Computed values

[LDA] tetragonal CdPb2Te3 (space group I4/mmm) (remark: doubtful: it includes the strain energy of another functional's geometry): formation energy per atom = -0.28 eV per atom
[r2SCAN+D3(BJ)] InAl3S4 (space group P63mc): formation energy per atom = -0.96 eV per atom